First-principles data

compound	system	functional	result
an isolated pair of neutral Na and Sc atoms	lowest electronic state found	scalar-relativistic r²SCAN	energy gap between the two lowest electronic configurations found at 2.6 Å 0.10 eV; energy gap between the two lowest electronic configurations found at 2.8 Å 0.03 eV
free pair of neutral rhodium and bismuth atoms	lowest electronic state found	scalar-relativistic r²SCAN	energy gap between the two lowest electronic configurations found at 0.5 Å 0.52 eV; energy gap between the two lowest electronic configurations found at 0.7 Å 0.89 eV; energy gap between the two lowest electronic configurations found at 0.8 Å 0.95 eV; energy gap between the two lowest electronic configurations found at 0.9 Å 0.57 eV; energy gap between the two lowest electronic configurations found at 1 Å 0.78 eV; energy gap between the two lowest electronic configurations found at 1.1 Å 0.56 eV
an isolated pair of neutral Zn and Xe atoms	lowest electronic state found	scalar-relativistic r²SCAN	energy gap between the two lowest electronic configurations found at 0.4 Å 0.50 eV; energy gap between the two lowest electronic configurations found at 0.45 Å 0.84 eV; energy gap between the two lowest electronic configurations found at 0.5 Å 0.37 eV; energy gap between the two lowest electronic configurations found at 0.6 Å 0.24 eV; energy gap between the two lowest electronic configurations found at 0.7 Å 0.11 eV; energy gap between the two lowest electronic configurations found at 0.8 Å 0.42 eV
an isolated pair of neutral Ar and Pd atoms	lowest electronic state found	scalar-relativistic r²SCAN	energy gap between the two lowest electronic configurations found at 0.25 Å 0.40 eV; energy gap between the two lowest electronic configurations found at 0.3 Å 0.71 eV; energy gap between the two lowest electronic configurations found at 0.4 Å 0.14 eV
free pair of neutral aluminum and vanadium atoms	lowest electronic state found	scalar-relativistic r²SCAN	energy gap between the two lowest electronic configurations found at 0.15 Å 0.19 eV; energy gap between the two lowest electronic configurations found at 0.2 Å 0.18 eV; energy gap between the two lowest electronic configurations found at 0.25 Å 0.98 eV; energy gap between the two lowest electronic configurations found at 0.8 Å 0.03 eV; energy gap between the two lowest electronic configurations found at 0.9 Å 0.11 eV; energy gap between the two lowest electronic configurations found at 1 Å 0.13 eV
free pair of neutral sulfur and tantalum atoms	lowest electronic state found	scalar-relativistic r²SCAN	energy gap between the two lowest electronic configurations found at 1.5 Å 0.10 eV; energy gap between the two lowest electronic configurations found at 1.6 Å 0.10 eV; energy gap between the two lowest electronic configurations found at 1.8 Å 0.13 eV; energy gap between the two lowest electronic configurations found at 2 Å 0.11 eV
free pair of neutral strontium and rhodium atoms	lowest electronic state found	scalar-relativistic r²SCAN	energy gap between the two lowest electronic configurations found at 0.7 Å 0.75 eV; energy gap between the two lowest electronic configurations found at 2 Å 0.99 eV; energy gap between the two lowest electronic configurations found at 2.2 Å 0.07 eV
an isolated pair of neutral Al and Au atoms	lowest electronic state found	scalar-relativistic r²SCAN	energy gap between the two lowest electronic configurations found at 1.5 Å 0.90 eV
free pair of neutral krypton and bismuth atoms	lowest electronic state found	scalar-relativistic r²SCAN	energy gap between the two lowest electronic configurations found at 0.35 Å 0.33 eV; energy gap between the two lowest electronic configurations found at 0.4 Å 0.37 eV; energy gap between the two lowest electronic configurations found at 0.45 Å 0.55 eV; energy gap between the two lowest electronic configurations found at 0.5 Å 0.02 eV; energy gap between the two lowest electronic configurations found at 0.6 Å 0.01 eV; energy gap between the two lowest electronic configurations found at 0.7 Å 0.14 eV
free pair of neutral neon and niobium atoms	lowest electronic state found	scalar-relativistic r²SCAN	energy gap between the two lowest electronic configurations found at 0.2 Å 0.67 eV; energy gap between the two lowest electronic configurations found at 0.25 Å 0.74 eV; energy gap between the two lowest electronic configurations found at 0.3 Å 0.39 eV; energy gap between the two lowest electronic configurations found at 0.35 Å 0.19 eV; energy gap between the two lowest electronic configurations found at 0.4 Å 0.15 eV; energy gap between the two lowest electronic configurations found at 0.45 Å 0.18 eV
free pair of neutral nickel and antimony atoms	lowest electronic state found	scalar-relativistic r²SCAN	energy gap between the two lowest electronic configurations found at 0.3 Å 0.52 eV; energy gap between the two lowest electronic configurations found at 0.7 Å 0.48 eV; energy gap between the two lowest electronic configurations found at 0.9 Å 0.52 eV; energy gap between the two lowest electronic configurations found at 1.1 Å 0.35 eV; energy gap between the two lowest electronic configurations found at 1.2 Å 0.40 eV; energy gap between the two lowest electronic configurations found at 1.4 Å 0.42 eV
free pair of neutral cobalt and technetium atoms	lowest electronic state found	scalar-relativistic r²SCAN	energy gap between the two lowest electronic configurations found at 1.4 Å 0.03 eV; energy gap between the two lowest electronic configurations found at 1.5 Å 0.08 eV; energy gap between the two lowest electronic configurations found at 1.6 Å 0.34 eV; energy gap between the two lowest electronic configurations found at 1.8 Å 0.14 eV; energy gap between the two lowest electronic configurations found at 2 Å 0.66 eV